Computed values

FeNiSi4 (space group R-3m) was studied in DFT (PBE), where its heat of formation equals -0.35 eV per atom.